Computed values

calcium magnesium metasilicate (space group P-1), temperature: 1200
functional: PET-MAD, by classical dynamics
mean CLTE, 300 K to 1200 K (MD, universal potential): 10.1 ppm/K

HfO2: monoclinic HfO2 with 2 F and 1 N added, and 2 O removed, in charge state −1, structure 41f65e
functional: PBEsol
energy referenced to the starting point: -0.98 eV